First-principles data

Task: estimate the r2SCAN+rVV10 result for SiF (R-3m).
Answer: net moment 0.00 μB/atom

Task: estimate the r2SCAN+rVV10 result for LaZn$_3$P$_3$ (R3m).
Answer: net moment 0.00 μB/atom

Task: estimate the r2SCAN meta-GGA result for LuMnFe$_2$ (R3m).
Answer: net moment 0.34 μB/atom

Task: estimate the r2SCAN+rVV10 result for TiNF (P4/nmm).
Answer: net moment 0.00 μB/atom